First-principles data

According to rev-vdW-DF2, PdSeO3 (space group P21/m) has a mean spacing of the layers of 6.031 Å.

According to r²SCAN+D3(BJ), WReS4 (space group C2/m, no. 12) has a mean spacing of the layers of 6.149 Å.

At the PBE+D3(BJ) level, ordered In0.25Ga0.75Se0.5S0.5 (space group Pm, no. 6) shows a mean spacing of the layers of 7.982 Å.

At the PBE+D3(BJ) level, TaSnS4 (space group P2/m, no. 10) shows a mean spacing of the layers of 5.630 Å.

At the PBE+D3(BJ) level, 1T'-MoTe2 shows a mean spacing of the layers of 6.617 Å.

According to PBE+D3(BJ), HfVS4 (space group P2/m, no. 10) has a mean spacing of the layers of 5.581 Å.

At the PBE+D3(BJ) level, SbVSe4 (space group P2/m) shows a mean spacing of the layers of 5.599 Å.

According to rev-vdW-DF2, BaPbSn2F8 (space group C2/m, no. 12) has a mean spacing of the layers of 7.247 Å.

At the rev-vdW-DF2 level, ordered Sn0.5Ge0.5S0.75Te0.25 (space group Pm, no. 6) shows a mean spacing of the layers of 10.88 Å.

According to r²SCAN+rVV10, ZrMoSe2Te2 (space group Pm, no. 6) has a mean spacing of the layers of 7.148 Å.

At the PBE+D3(BJ) level, ordered Sb2Se1.5Te1.5 (space group C2/m, no. 12) shows a mean spacing of the layers of 9.666 Å.

At the PBE+D3(BJ) level, Bi2Sb2SeSTe4 (space group Cm) shows a mean spacing of the layers of 9.720 Å.

According to rVV10, ordered Sn0.5Ge0.5F2 (space group P21, no. 4) has a mean spacing of the layers of 8.041 Å.

At the PBE+D3(BJ) level, InS (space group C2/m, no. 12) shows a mean spacing of the layers of 3.964 Å.

According to PBE+D3(BJ), TaWMoS6 (space group Cm) has a mean spacing of the layers of 5.903 Å.

At the PBE+D3(BJ) level, MoReSe4 (space group Cm, no. 8) shows a mean spacing of the layers of 6.393 Å.

According to PBE+D3(BJ), In6Te2Se3S (space group Cm) has a mean spacing of the layers of 8.441 Å.

According to rev-vdW-DF2, ordered Sn0.5Ge0.5Bi2Te4 (space group C2/m, no. 12) has a mean spacing of the layers of 13.87 Å.

At the PBE+D3(BJ) level, Hf2TaS5Se (space group Cm, no. 8) shows a mean spacing of the layers of 5.839 Å.

According to PBE+D3(BJ), an isolated sheet of BiTaS4 (space group Cm, no. 8) (N = 3 layers) (remark: doubtful: the cells may differ in a second way, such as a distortion that only some of them made, so their differences needn't come from the stated change) has a mean spacing of the layers of 5.891 Å.

According to PBE+D3(BJ), Pt3SSe5 (space group Cm) has a mean spacing of the layers of 4.805 Å.

At the PBE+D3(BJ) level, TaNb2Se6 (space group C2/m, no. 12) shows a mean spacing of the layers of 6.102 Å.

At the PBE+D3(BJ) level, InAlSe2Te (space group Cm, no. 8) shows a mean spacing of the layers of 9.632 Å.

At the PBE+D3(BJ) level, β-V2O5 shows a mean spacing of the layers of 7.225 Å.

According to r²SCAN+D3(BJ), ordered W0.75Mo0.25S1.75Te0.25 (space group Cm, no. 8) has a mean spacing of the layers of 6.405 Å.

According to PBE+D3(BJ), HfZrSe4 (space group P21/m) has a mean spacing of the layers of 6.051 Å.

At the PBE+D3(BJ) level, NaNbCl6 (space group P21/c, no. 14) shows a mean spacing of the layers of 9.441 Å.

At the PBE+D3(BJ) level, SnPtS2Se2 (space group Pm) shows a mean spacing of the layers of 5.338 Å.

At the PBE+D3(BJ) level, MgSn2O3 (space group C2/m) shows a mean spacing of the layers of 4.664 Å.

At the PBE+D3(BJ) level, VSnS3Se (space group P21/m) shows a mean spacing of the layers of 5.529 Å.

According to PBE+D3(BJ), Sb3GaSe2Te4 (space group Cm) has a mean spacing of the layers of 9.672 Å.

According to PBE+D3(BJ), BiSb3Se3Te3 (space group Cm, no. 8) has a mean spacing of the layers of 9.889 Å.